First-principles data

compound & space group & functional & volume [Å³ per atom] \\
\hline
LaIrSn intermetallic & P$\bar{6}$2m, No. 189 & r2SCAN & 23.1 \\
RuNi intermetallic & P3m1, No. 156 & MACE-MPA-0 (machine-learned potential) & 12.6 \\